Calculated properties

amorphous Ge25Si8S34Se33 | r2SCAN+rVV10 (remark: a learned potential made the glass; this method failed its lab check; its conductivities tend to be low) | κ at 300 K in the Allen-Feldman model: 0.172 W/m·K | thermal diffusivity α at 300 K: 0.138 mm²/s